Calculated properties

Crystal & Symmetry & Case & Theory & Remark & Result \\
\hline
VCdI4 & #12 & - & rev-vdW-DF2 & doubtful: the gap is so narrow that the bands may be inverted & harmonic average of the effective mass of holes over crystal directions 1.768 mₑ \\
C6H8N2O2 & #14 & under 4 GPa & rVV10 & - & harmonic average of the effective mass of holes over crystal directions 2.101 mₑ \\
ordered Sn0.5GeSi1.5N4 & #9 & - & HSE06 & - & theoretical band gap 4.33 eV \\
CoNi3Si8 & Cmmm & - & LDA & - & mean density of states in a window of roughly ±0.4 eV centred on EF 0.202 states/eV per atom \\
Ca4CdPb2 & #166 & - & HSE06 & - & theoretical band gap 0.00 eV \\
Co3CuInSb & #156 & - & r2SCAN & doubtful & formation energy 0.19 eV atom⁻¹ \\
Rb2SrCdSb2 & #115 & - & r2SCAN & - & formation energy -0.76 eV atom⁻¹ \\
PtNi15 & #187 & - & r2SCAN & - & net magnetization 0.74 Bohr magnetons per atom \\
Fe2Mo & #194 & ε_biax = -0.75% in the (11-20) plane & MS2 & - & mean density of states in a window of roughly ±0.4 eV centred on EF 1.013 states/eV per atom; spin polarization around the Fermi energy -0.36 %; maximum spin magnetic moment on a single atom 1.526 Bohr magnetons \\
C10H9BrClNO2 & #4 & under 8 GPa & rVV10 & doubtful: the cell isn't fully relaxed & me* 2.14 mₑ \\
Sn2TiS3Te3 & #156 & - & mBEEF & doubtful & mean density of states in a window of roughly ±0.2 eV centred on EF 0.313 states/eV per atom \\
In3N2Sb & #157 & - & HSE06 & - & theoretical band gap 0.00 eV \\